First-principles data

* Na$_2$Ca$_4$O$_{10}$ (space group P2$_1$/c): DFT (r2SCAN) density ρ 3.05 g/cm^3, formation energy ΔE$_{cp}$ relative to the most competing phases 37 meV per atom, atomization energy per atom 4.33 eV atom⁻¹